Computed values

O vacancy near the interface of amorphous Al2O3 on bixbyite In2O3(001), 0.0 Å into the bixbyite In2O3 from interface 1, total charge 0, reaction: the O vacancy + H2 → 2 H on its cations by HSE06 (remark: one path at one site in one model; not checked against measurements) -> EIS − E(site⁰) − E(H2, gas) 0.31 eV, apparent reaction barrier measured from the isolated neutral site and gaseous H2 1.19 eV, final-state energy on the reaction path, measured from the unreacted neutral site and isolated H2 0.20 eV
near-interfacial oxygen vacancy in the GeO2/Ge(001) system, 5.1 Å into the amorphous GeO2 from interface 2, total charge 0, reaction: Ge-Ge + H2 → Ge-H + H-Ge by RPBE (remark: one path at one site in one model; may include a change elsewhere in the stack; not checked against measurements) -> EIS − E(site⁰) − E(H2, gas) 0.27 eV, apparent reaction barrier measured from the isolated neutral site and gaseous H2 1.75 eV, final-state energy on the reaction path, measured from the unreacted neutral site and isolated H2 -0.35 eV